We ran HSE06@PBE on ordered MoS₀.₅Se₁.₅ (#156) ((0001) biaxial strain, ε∥ = +2%, ε⊥ = 0) and found that its calculated minimum direct band gap is 1.468 eV.